Calculated properties

Calculations on BeZnTeSe [Cc, monoclinic] with SCAN (remark: doubtful: it includes the strain energy of another functional's geometry) yield a formation energy per atom of -0.64 eV atom⁻¹.
With RPA@r²SCAN, we obtain for NaAuTe [F-43m, cubic] (remark: doubtful: it includes the strain energy of another functional's geometry) a formation energy per atom of -0.53 eV atom⁻¹.
Calculations on SiPdGe [P-62m, hexagonal] with HSE06 (remark: doubtful: it includes the strain energy of another functional's geometry) yield a formation energy per atom of 0.01 eV atom⁻¹.
Calculations on Al4SbPBi2 [I-4] with r2SCAN yield a formation energy per atom of -0.22 eV atom⁻¹.
Calculations on Y3ScPt4 [P4/mmm, tetragonal] with HSE06 yield a formation energy per atom of -1.33 eV atom⁻¹.
Calculations on CoAuSn [I4/mmm] with LAK (remark: doubtful: it includes the strain energy of another functional's geometry) yield a formation energy per atom of 0.38 eV atom⁻¹.
Calculations on CsRbAuP [P2_1/m, monoclinic] with optB88-vdW yield a formation energy per atom of -0.57 eV atom⁻¹.
With PBEsol+D3(BJ), we obtain for MgZn3O4 [I4/mmm] (remark: doubtful: it includes the strain energy of another functional's geometry) a formation energy per atom of -1.76 eV atom⁻¹.
Calculations on Ta2MoCu6Al3 [Cmmm, orthorhombic] with PBEsol yield a formation energy per atom of -0.10 eV atom⁻¹.
With r²SCAN+rVV10, we obtain for Sr2CuIrIn4 [Amm2, orthorhombic] a formation energy per atom of -0.45 eV atom⁻¹.
Calculations on LaLuAg2Cu2Zn6 [Imm2, orthorhombic] with rev-vdW-DF2 (remark: doubtful: it includes the strain energy of another functional's geometry) yield a formation energy per atom of -0.24 eV atom⁻¹.
With r2SCAN, we obtain for Ta2NbMo2Rh [I4/mmm, tetragonal] a formation energy per atom of -0.28 eV atom⁻¹.
With LDA, we obtain for Ti4CoAg [P4/mmm, tetragonal] a formation energy per atom of -0.22 eV atom⁻¹.
With r²SCAN+D3(BJ), we obtain for Sr2GeSe4 [P2_1/m, monoclinic] (remark: doubtful: it includes the strain energy of another functional's geometry) a formation energy per atom of -1.51 eV atom⁻¹.
Calculations on Ba4SeS5 [Cm] with OFR2 yield a formation energy per atom of -1.77 eV atom⁻¹.
With BEEF-vdW, we obtain for BaSrCu2S2F2 [P4mm, tetragonal] a formation energy per atom of -2.16 eV atom⁻¹.
With PBEsol, we obtain for FeNiSi8 [Cmmm] a formation energy per atom of -0.24 eV atom⁻¹.
Calculations on HfSn3Zr4N2 [Fmmm, orthorhombic] with PBEsol yield a formation energy per atom of -0.48 eV atom⁻¹.
With MS1, we obtain for CoFeO3 [R3c, rhombohedral] (remark: doubtful: it includes the strain energy of another functional's geometry) a formation energy per atom of -1.42 eV atom⁻¹.
With BEEF-vdW, we obtain for cesium dibromoiodate(I) [P6_3/mmc, hexagonal] (remark: doubtful: it relaxed to a cell whose proportions differ from the given one's by over 8%) a formation energy per atom of -1.18 eV atom⁻¹.
Calculations on V2Ag3Zn [P4/mmm, tetragonal] with PET-OMAD-S (machine-learned potential) (remark: not the ground state) yield a formation energy per atom of 0.26 eV atom⁻¹.
With HSE06, we obtain for RbInBr6 [P1, triclinic] a formation energy per atom of -1.04 eV atom⁻¹.
With r2SCAN, we obtain for W3Nb [Pm-3n] a formation energy per atom of 0.18 eV atom⁻¹.
Calculations on Y3Au3Ag3AlGa2 [Imm2, orthorhombic] with PBEsol yield a formation energy per atom of -0.55 eV atom⁻¹.